Calculated properties

ordered PbMg₀.₅Zn₀.₅Se₂ (Pmmm) | DFT-PBEsol | volume: 24.4 Å³ per atom